tetragonal Ni2La3B2N3 (I4/mmm), r2SCAN-relaxed structure by PBEsol + Boltzmann transport with a constant relaxation time (remark: the same calculation in r2SCAN missed its lab check on Hall coefficients for a constant mean free path; so anisotropic that a polycrystal's value can lie far from the mean) → ordinary weak-field Hall coefficient at 295 K (negative if electron-like) (field along a) -4.99 ×10⁻¹⁰ m³/C, ordinary weak-field Hall coefficient at 295 K (negative if electron-like) (field along c) -1.76 ×10⁻¹⁰ m³/C, ordinary weak-field Hall coefficient at 295 K (negative if electron-like) (averaged over directions) -3.91 ×10⁻¹⁰ m³/C
non-crystalline InGaZnO4 formed by cooling at 3 kelvin per picosecond, O atom (bonded to 2 In and 2 Ga; 3.98 Å from the defect) at interstitial H (charge +1; as a hydroxyl; nearest metals Ga at 2.3 Å, In at 2.5 Å, In at 2.8 Å, In at 3.1 Å and Zn at 3.2 Å) by r²SCAN (remark: not checked against measurements; a learned potential made the glass; without the cell's charged background, about 0.2 eV higher per unit of positive charge; with the core hole its sign may differ) → initial-state O 1s binding-energy shift (relative to its element's mean in the defect-free film) 0.20 eV, initial-state O 1s binding-energy shift (relative to the same atom without the defect) 0.44 eV
an O vacancy with added H near the interface of amorphous Al2O3 on amorphous InGa3Zn2O8, 0.3 Å into the amorphous InGa3Zn2O8 from interface 1 by r²SCAN (remark: one site in one model; shallow levels aren't counted; the passivant doesn't stay bonded at the defect; includes a wider rearrangement of the stack; its depth differs with its charge) → stable charge across the gap of amorphous InGa3Zn2O8 3 e
α-quartz SiO2 (P3221), Sc on Si's site, net spin 2 μB at charge +1 and 1 μB at charge 0, in a metastable form at charge +1 by HISS (remark: the same atoms are lower as another defect; such values missed their lab check) → emission width at 0 K (electron capture at charge +1) 0.76 eV
the gas-phase dissociative electron attachment e⁻ + AlMe(hfac) → Al(hfac)⁻ + CH3, hfac: hexafluoroacetylacetonato by r2SCAN-D4//ωB97X-D3(BJ) (remark: not checked against measurements) → thermochemical threshold energy at 0 K 0.69 eV
EI fragmentation TiCl3(OH) + e⁻ → [OH]⁺ + TiCl3 + 2e⁻ (gas phase) by r2SCAN-D4//ωB97X-D3(BJ) (remark: not checked against measurements) → thermochemical threshold energy at 0 K 17.57 eV
gadolinium-doped tetragonal Hf0.5Zr0.5O2 (space group P42/nmc) with Gd on 6.25% of its cation sites and compensating vacancies on 1.56% of its O sites, on a (001) polar-phase template at -3% epitaxial strain, in its own energetically favored orientation, one Hf15Zr15Gd2O63 quasirandom configuration by r²SCAN (remark: the same calculation in r2SCAN+rVV10 missed its lab check) → mean static permittivity (at fixed strain) 39.8, static permittivity normal to the film (at fixed strain, with its fourfold axis along the film's normal) 20.3, lowest principal static permittivity (at fixed strain) 20.2, middle principal static permittivity (at fixed strain) 42.3, highest principal static permittivity (at fixed strain) 56.8
HBr adsorbed on fluorinated monoclinic HfO2(001), with 7.6 bridging F per nm², coverage 0.95 per nm², intact by r2SCAN+rVV10 (remark: one of several forms of this termination; the surface is metastable, as it has a lower form; at best metastable, as a reacted form is lower in r2SCAN+rVV10) → deformation energy of the surface 0.08 eV, deformation energy of the adsorbate 0.00 eV, interaction energy of the deformed adsorbate and surface -0.68 eV, nonlocal dispersion term of the adsorption energy -0.19 eV, zero-point energy change on adsorption 0.04 eV, highest harmonic wavenumber of the adsorbate 2542 cm-1
CH group replacing one S atom in a suspended 1T-HfS2 monolayer by r2SCAN+rVV10 (remark: depends on the cell's size; not checked against measurements) → formation energy when neutral (from graphite, H2 gas and α-S) 3.94 eV
zinc-blende-type AlN alloyed with B at a cation fraction of 8.33%, fully relaxed, single Al44B4N48 SQS by r2SCAN+rVV10 (remark: not checked against measurements) → energy relative to the wurtzite phase 44.1 meV per formula unit
NiAl (Pm-3m), slip by 1/2[1-11] on (110) by r²SCAN (remark: not checked against measurements) → unstable stacking fault energy (relaxed only along the normal) 941 mJ/m², fraction of the slip at the energy's maximum (relaxed only along the normal) 0.6, greatest restoring stress (relaxed only along the normal) 10.57 GPa, fault energy after the whole slip (relaxed only along the normal) 793 mJ/m²
NH2/NH-terminated β-Si3N4(0001) with 6.0 NH2 nm⁻² and 6.0 NH nm⁻², surface N atom (bonded to 2 H and Si, and to Mg of the adsorbate; level with the adsorbate-free surface's top heavy atom; one of 2 alike) beside the adsorbed product of the step N-H* + MgCp2 → N-Mg(C5H5)* + CpH, adsorption density 0.67 nm⁻² by r2SCAN on r2SCAN+rVV10 geometries (remark: the product may have lower forms) → Bader charge of N (ground state) -1.67 e, Bader charge of N (with the core hole, counting its charge) -1.46 e, range of the initial-state N 1s shifts over the like atoms (highest less lowest) 0.16 eV
F occupying the oxygen site in amorphous 5:1:6 In-Ga-Zn oxide, charge -1, as a fluoride ion, with two electrons trapped near it, with F bonded to In at 2.16 Å, In at 2.30 Å, In at 2.30 Å by r²SCAN (remark: a learned potential made the glass; in a larger cell the conduction band may take its electrons) → highest harmonic wavenumber of the defect's atoms, with the host held 362 cm-1, Bader charge of that F -0.81 e
a-In–Ga–Zn–O with cation ratio In:Ga:Zn = 1:3:6, O atom (neighbours Zn at 1.86 Å (which has 3 O), Ga at 1.89 Å (4 O), Zn at 1.95 Å (3 O), Zn at 2.17 Å (3 O); 2.7 Å from the defect) at an O vacancy (charge 0; the missing O was bonded to 1 Ga and 2 Zn; nearest metals Zn at 1.6 Å, Ga at 1.6 Å, Zn at 2.2 Å, Zn at 2.6 Å and Ga at 3.3 Å), 1 eV smearing, energy calibration from the experimental ZnO peak position by r2SCAN with a full core hole (remark: such values missed their lab check; a learned potential made the glass) → onset of the O K-edge absorption (where the cross-section reaches 0.25 Mb) 532.48 eV, centroid of the O K-edge absorption (over 528 to 548 eV) 539.10 eV, peak energy of the O K-edge absorption (1st of 2 peaks) 535.0 eV, peak energy of the O K-edge absorption (2nd of 2 peaks) 537.4 eV
clean (0001) surface of ruthenium, reaction C6H13S* + H2 → HexSH + H* at a full inhibitor layer of hexanethiol (bound by HexSH → C6H13S* + ½ H2; 5.7 per nm²), 1.57 nm² supercell by optB88-vdW//r2SCAN+rVV10 (remark: r2SCAN+rVV10 missed its lab check on layers' densities and losses) → reaction energy (from the separated reactants to the adsorbed products) 0.88 eV, reaction energy (from the separated reactants to the separated products) 2.35 eV, reaction energy (from the separated reactants to the separated products, with the surface annealed) 2.22 eV, desorption energy of the gaseous product 1.47 eV
Y-doped 180° (100) domain wall (Y on the Hf site) in the polar orthorhombic Pca2_1 phase of Hf0.5Zr0.5O2, with the tetragonal pattern reversed and the polar layers in register, cations ordered in planes that alternate along c, charge -1, defect at (0, 0, 0) of the non-polar parent's cell, one defect per 51 Å² of wall by HSE06 on r2SCAN+rVV10 geometries (remark: not checked against measurements; uncorrected for its images' field, which can attract the wall) → binding energy to the wall (positive if they attract) 0.111 eV, size of its energy difference between the two domains 0.007 eV